{"compound": "transition state for diffusion of C into the Ru/Si-terminated CsCl-type RuSi(110) surface", "system": "1.4 C atoms per nm², between the lowest-energy site up to 2.15 Å below the surface and the lowest-energy site 2.15–4.3 Å below it", "method": "rev-vdW-DF2", "height of C above the clean surface's top atoms [Å]": -2.76, "distance from C to the nearest Si [Å]": 1.80, "distance from C to the nearest Ru [Å]": 1.91, "Bader charge of C [e]": -1.37}
{"compound": "Si", "system": "gold–fluorine defect pair (Au_Si–Fᵢ), total magnetization (μB): 1 for q = +1, 2 for q = 0", "method": "HISS + one-dimensional multiphonon theory with HSE06 coupling", "remark": "it has rearranged away from the named sites; the spin is unsure; from an extrapolated curve; other routes probably dominate; such values missed their lab check badly, and real capture can be far faster", "direct multiphonon capture cross-section at 300 K (hole capture at charge 0) [cm²]": 6.8e-18}
{"compound": "one Zn atom on a free-standing trigonal-prismatic (1H) WSe₂ monolayer missing two adjacent Se atoms from its upper face", "system": "adsorbed from above", "method": "r2SCAN+rVV10", "remark": "this method missed its lab check", "height above the sheet's mid-plane [Å]": 1.67}
{"compound": "reaction iPr-amd* → CH3CH(CH2)NC(CH3)NCH(CH3)CH3* + H* on Co(0001)", "system": "iPr-amd: N,N'-diisopropylacetamidinate", "method": "harmonic transition-state theory on r2SCAN+rVV10//rev-vdW-DF2", "remark": "the same calculation in rev-vdW-DF2 missed its lab check on barriers; its magnetic state may differ from rev-vdW-DF2's", "log10 of the forward rate constant in s⁻¹ (200 °C)": 4.4, "log10 of the forward rate constant in s⁻¹ (300 °C)": 5.7, "log10 of the forward rate constant in s⁻¹ (400 °C)": 6.7, "log10 of the backward rate constant in s⁻¹ (300 °C, per site at unit coverages)": 2.9}
{"compound": "HfSi", "space_group": "Pnma", "system": "missing hafnium atom", "method": "RPBE + transition-state theory with r2SCAN vibrations", "remark": "the same calculation in r2SCAN missed its lab check on diffusion in compounds; a lower path may exist", "log10 of the defect's own diffusion coefficient in cm²/s at 300 °C (along a)": -33.6}
{"compound": "Ta–N bond scission in TaO(OH)₂-NHTaO(OH)₂ (oxidized Ta nitride surface cluster) by aqueous HF in the presence of H₃O⁺", "system": "3 additional explicit water molecules, 1 M preassociated etchant, incoming ligand binds to the metal first", "method": "PBE0-D3(BJ)/SMD//B3LYP-D4", "remark": "this method missed its lab check; the change with temperature is unreliable; the metal has fewer neighbors than in many solids, so may react far more easily than its film; the metal may hold too few waters; ωB97M-V's barriers on metals are below measured ones; forms with a further bridge, which can be much lower, were left out", "log10 of the Eyring rate per bond in s⁻¹ (80 °C, 1 mol/L of preassociated etchant)": 5.4}
{"compound": "non-crystalline In–Ga–Zn oxide with [In]:[Ga]:[Zn] = 4:1:1", "system": "In atom (neighbours O at 2.05, 2.09, 2.14 and 2.20 Å; H at 1.85 Å; nearest metal In at 3.08 Å; 1.85 Å from the defect) at interstitial H (charge -1; as H on metal; nearest metals In at 1.9 Å, In at 2.1 Å, In at 2.9 Å, In at 3.0 Å and Zn at 3.4 Å)", "method": "LAK ΔSCF on r2SCAN geometries", "remark": "not checked against measurements; a learned potential made the glass; usually not the lowest form at this charge; without the cell's charged background, about 0.2 eV higher per unit of positive charge", "core-level In 3d binding-energy shift (relative to its element's mean in the defect-free film) [eV]": -0.09}
{"compound": "monoclinic ZrO₂, space group P21/c, doped with calcium (3.12% of cation sites) and containing 1.56% compensating oxygen vacancies", "system": "on a (111) polar-phase template at +2% epitaxial strain, in its own energetically favored orientation, one Zr₃₁CaO₆₃ quasirandom configuration", "method": "r2SCAN+rVV10", "remark": "not checked against measurements", "mean static permittivity (at fixed strain)": 21.0, "static permittivity normal to the film (at fixed strain, with its long axis at about 55° to the film's normal, its twofold axis at about 55° to the film's normal and the normal within its obtuse angle)": 22.0, "mean optical permittivity": 4.96, "lowest principal static permittivity (at fixed strain)": 18.1, "middle principal static permittivity (at fixed strain)": 22.1, "highest principal static permittivity (at fixed strain)": 22.8}
{"compound": "pristine α-Al₂O₃(0001)", "system": "surface Al atom (bonded to 3 O, and to Cl of the adsorbate; 0.5 Å above the adsorbate-free surface's top heavy atom) beside reacted SiH3Cl (split into SiH3 (on O) and Cl (on Al)), at a coverage of 0.73/nm²", "method": "PBEsol ΔSCF on r2SCAN+rVV10 geometries", "remark": "its lab check passed, but had no case like this; its calibration, in a metal, may not carry over; other products may be lower", "core-level Al 2p3/2 binding energy (from the vacuum level of the adsorbate-free surface, calibrated to one measured line) [eV]": 77.74}
{"compound": "Si-O bond cleavage in Si(OH)₂F-OH by HF in aqueous solution", "system": "associative pathway, 3 additional explicit waters, etchant concentration 1 mol/L", "method": "DLPNO-CCSD(T)/CBS//B3LYP-D4 plus ωB97M-V/SMD solvation", "remark": "this method missed its lab check", "Gibbs energy barrier at 25 °C (largest rise from the reactants or any minimum reached first) [kJ/mol]": 48.9, "log10 of the Eyring rate per bond in s⁻¹ (25 °C, 1 mol/L of etchant)": 4.2}
{"compound": "3C-SiC", "space_group": "F4̄3m", "system": "nickel substitutional on silicon", "method": "G0W0 from r2SCAN + r2SCAN relaxation energies", "remark": "less sure for a partly filled d or f shell; not converged with the cell's size; not checked against measurements", "transition level above valence band (+2/+1) [eV]": 0.40}
{"compound": "B–O bond cleavage in B(OH)₂-OB(OH)₂ (a cluster model of B₂O₃) by HF together with H₃O⁺ in aqueous solution", "system": "reactants plus 3 explicit H2O, preformed etchant complex conc. 1 M, associative mechanism", "method": "ωB97M-V/SMD//B3LYP-D4", "remark": "this method missed its lab check", "Gibbs energy of the reactant complex relative to the separated reactants (25 °C) [kJ/mol]": 31.4, "Gibbs energy of the first transition state relative to the separated reactants (B-F forms and 3 H transfers, 25 °C) [kJ/mol]": 50.2, "Gibbs energy of the first intermediate relative to the separated reactants (adduct, 25 °C) [kJ/mol]": 11.5, "Gibbs energy of the second intermediate relative to the separated reactants (adduct, 25 °C) [kJ/mol]": 21.9, "Gibbs energy of the third transition state relative to the separated reactants (B-O breaks, 25 °C) [kJ/mol]": 28.7, "Gibbs energy of the product complex relative to the separated reactants (25 °C) [kJ/mol]": 9.7}
{"compound": "pre-reaction complex for the gas-phase abstraction reaction RuOF₄ + H → RuOF₃ + HF", "system": "total electron spin 1/2", "method": "ωB97X-D3(BJ)", "Ru-F distance (bond that the reaction breaks) [Å]": 1.83, "Ru-F Mayer bond order (bond that the reaction breaks)": 0.83, "H-F distance (bond that the reaction forms) [Å]": 3.35, "H-F Mayer bond order (bond that the reaction forms)": 0.00}
{"compound": "polar orthorhombic (Pca21) HfO₂ with Sr on 3.12% of the cation sites and compensating vacancies on 1.56% of the O sites", "system": "(001) thin film, in-plane biaxial strain -1%, one Hf₃₁SrO₆₃ quasirandom supercell, homogeneous ferroelectric switching along the polar/spacer layer-exchange path", "method": "r2SCAN+rVV10", "remark": "this method missed its lab check; real films switch at far lower fields", "intrinsic coercive field from the path's steepest slope (forward) [MV/cm]": 16.1, "intrinsic coercive field from the path's steepest slope (backward) [MV/cm]": 14.7}
{"compound": "gaseous MoO2(NH2)", "system": "name: amidodioxomolybdenum", "method": "ωB97X-D3(BJ)", "Mo-O distance (center to ligand) [Å]": 1.683, "Mo-N distance [Å]": 1.933, "N-Mo-O angle [degrees]": 119, "O-Mo-O angle [degrees]": 116}
{"compound": "reaction between RhCl₃ and SiH₃ adsorbates giving surface-bound RhCl₂ and SiH₃Cl on the Si-terminated (011) face of MnP-structured RhSi (axes chosen so that b < a < c)", "method": "RPBE//rev-vdW-DF2", "remark": "further bonds break past the saddle", "activation barrier from the separately adsorbed reactants [eV]": 0.27}
{"compound": "non-crystalline In–Ga–Zn oxide with [In]:[Ga]:[Zn] = 1:1:4", "system": "In atom (bonded to 6 O at 2.11 to 2.27 Å), quenched, defect-free, sample ID 4", "method": "LAK on r2SCAN geometries", "remark": "such values missed their lab check, which had only other elements; a learned potential made the glass", "quadrupole coupling C_Q of ¹¹⁵In [MHz]": 113}
{"compound": "CH₃O* → CH₃* + O* on Ru(101̄5)", "method": "RPBE//rev-vdW-DF2", "remark": "not checked against measurements", "reaction energy (each species adsorbed separately) [eV]": -0.86}
{"compound": "non-crystalline In–Ga–Zn oxide with [In]:[Ga]:[Zn] = 1:1:2", "system": "Zn atom (bonded to 4 O; to 5 O without the defect; 2.35 Å from the defect) at an O vacancy (charge 0; the missing O was bonded to 1 In, 1 Ga and 2 Zn; nearest metals Ga at 1.7 Å, Zn at 1.7 Å, In at 1.8 Å, Zn at 2.3 Å and In at 3.4 Å)", "method": "r2SCAN", "remark": "not checked against measurements; a learned potential made the glass; with the core hole its sign may differ", "initial-state Zn 1s binding-energy shift (relative to its element's mean in the defect-free film) [eV]": 0.33, "initial-state Zn 1s binding-energy shift (relative to the same atom without the defect) [eV]": 0.50}
{"compound": "gas-phase reaction Al(CH3O)Cl2 → AlHCl2 + HCHO", "method": "r2SCAN-D4//PBE0-D3(BJ)", "remark": "not checked against measurements", "reaction enthalpy at 298 K [kJ/mol]": 220.8}
{"compound": "gas-phase dissociative electron attachment e⁻ + CF3COMe → CF3C(O)CH2⁻ + H", "system": "parent molecule: 1,1,1-trifluoroacetone", "method": "B2GP-PLYP-D3(BJ)//ωB97X-D3(BJ)", "remark": "not checked against measurements", "thermochemical threshold energy at 0 K [eV]": 1.44}
{"compound": "(P, N) co-doped rutile TiO₂ with 1 P replacing Ti and 1 N replacing O in 8 formula units", "system": "most stable configuration found, cell and ions fully relaxed, P1 symmetry, ideal rutile axes (a ≤ b)", "method": "r2SCAN+rVV10", "remark": "not checked against measurements; the cell is polar, so this may be a frozen ferroelectric's response; undoped rutile TiO2 comes out much too soft; includes local shifts around the defects", "ionic polarization from formal charges [μC/cm²]": 26.8}
{"compound": "adsorbate-free W(110)", "system": "C atom (in C3H7Si; bonded to 2 H and 2 C) of reacted Si(nPr)Cl3 (split into C3H7Si (on W) and 3 × Cl (on W)), at a coverage of 0.88/nm²", "method": "r2SCAN on r2SCAN+rVV10 geometries", "remark": "other products may be lower; a charge-transfer final state, so the main line may lie higher", "Bader charge of C (with the core hole, counting its charge) [e]": -1.05, "adsorbate's gain of Bader electrons with the core hole (which overstates the charge transfer)": 0.69}
{"compound": "gas-phase reaction CH3N(CH3)CHCHN(CH3)CH3 → 2 CH3N(CH)CH3", "method": "r2SCAN-D4//PBE0-D3(BJ)", "remark": "not checked against measurements", "reaction enthalpy at 298 K [kJ/mol]": 376.1}
{"compound": "gas-phase dissociative ionization e⁻ + Zn(EtCp)2 → Zn(EtCp)⁺ + EtCp + 2 e⁻", "method": "r2SCAN-D4//ωB97X-D3(BJ)", "remark": "not checked against measurements", "thermochemical threshold energy at 0 K [eV]": 9.91}
{"compound": "O solute at the Σ9(114)[11̄0] STGB in fcc Rh", "system": "A = 1.23 nm² per solute", "method": "PBEsol", "remark": "the same calculation in r2SCAN missed its lab check", "segregation energy from an interstitial site in bulk Rh (negative if bound) (most stable site) [eV]": -1.30}
{"compound": "[Mo(H₂O)₆]3+ in water", "system": "octahedral, spin multiplicity 4", "method": "B3LYP-D4/C-PCM with no outer waters", "bond length from Mo to water [Å]": 2.136}
{"compound": "MoCl₅* → MoCl₄* + Cl* on Mo(321)", "method": "rev-vdW-DF2", "remark": "this method missed its lab check; the saddle has no imaginary mode on a rigid slab; it probably has a faster way to split; the saddle is mainly another motion than the bond's breaking; further bonds break past the saddle", "activation barrier from the adsorbed reactant [eV]": 0.00, "energy of the transition state relative to the gas-phase reactant [eV]": -7.03}
{"compound": "substitutional Cu on the Ni site 3.8 Å below the Ni-terminated δ-Ni₂Si(100) surface", "system": "axes chosen so that b < a < c", "method": "RPBE on rescaled rev-vdW-DF2 geometries", "remark": "the same calculation in rev-vdW-DF2 missed its lab check on pure metals; the clean slab may be magnetic", "substitution energy (Cu taken from solid Cu, Ni returned to ferromagnetic solid Ni) [eV]": 0.82}
{"compound": "m-HfO₂", "system": "silicon–tin defect pair (Si_Hf–Sn_Hf), charge 0, C1 symmetry, local vibrational mode: the 3rd highest of 3", "method": "PBEsol at r2SCAN's lattice", "remark": "its lab check passed, but had no case like this; may lie within the host's longitudinal optical band", "harmonic wavenumber [cm-1]": 807}
{"compound": "amorphous SiO₂ with 4.1 OH per 100 Å² of surface", "system": "tetrakis(ethylmethylamido)hafnium adsorbed on a full inhibitor layer of acetic acid (bound by AcOH + OH* → C2H3O2* + H2O; 3.4 per nm²), less one molecule per cell,, 1.45 nm² supercell", "method": "optB88-vdW//r2SCAN+rVV10", "remark": "not checked against measurements; one patch of a glass that a learned potential made; the slab has a lower form", "molecular adsorption energy (negative if bound) [eV]": -1.22}
{"compound": "Al", "space_group": "Fm3̄m", "system": "(111)[112̄] shear with a fixed superimposed hydrostatic pressure of 8 GPa, other stresses relaxed to their hydrostatic values, stress and strain in excess of the hydrostatic preload", "method": "r2SCAN", "remark": "past the first instability in r2SCAN", "true shear stress (at 17.5% shear strain) [GPa]": 5.22, "true shear stress (at 21% shear strain) [GPa]": 5.12, "true shear stress (at 24.5% shear strain) [GPa]": 4.44}